Formula & Symmetry & Case & Functional & Remark & Result \\
\hline
beta-Si3N4 & P63/m & Fe on Si's site, charge -2, spin 2, about Cs symmetry, nucleus: N with 2 Si at 1.64 to 1.65 Å and 1 Fe at 1.95 Å, 1.95 Å from the atom with the most spin, mean of 2 alike & HSE06 & - & a_iso(¹⁴N) 1.38 MHz; nitrogen-14 anisotropic hyperfine parameter (A∥ − a)/2 -0.50 MHz; ¹⁴N nuclear quadrupole coupling constant 1.10 MHz; asymmetry parameter η 0.67; net spin within the atom's Voronoi cell 0.064 electrons; PAW-sphere s spin population of the atom 0.002 electrons \\
wurtzite aluminium nitride & #186 & Al antisite on the N site (AlN), charge -1, spin 1/2, about Cs symmetry, nucleus: N with 4 Al at 1.85 to 1.93 Å, 3.33 Å from the atom with the most spin, mean of 2 alike & r2SCAN on HSE06 geometries & in a test radical the isotropic part was over 25% off the all-electron value & a_iso(¹⁴N) 3.35 MHz; nitrogen-14 anisotropic hyperfine parameter (A∥ − a)/2 0.88 MHz \\
wurtzite GaN & P63mc & Si on Ga's site next to a vacancy of Ga, charge +1, spin 3/2, about C1 symmetry, nucleus: N with 3 Ga at 1.92 to 1.94 Å, 3.6 Å from the atom with the most spin, mean of 2 alike & PBEsol on HSE06 geometries & a state with opposed spins is lower; the ground state is unsure & a_iso(¹⁴N) 8.16 MHz; nitrogen-14 anisotropic hyperfine parameter (A∥ − a)/2 10.4 MHz; ¹⁴N nuclear quadrupole coupling constant 2.85 MHz; net spin within the atom's Voronoi cell 0.703 electrons \\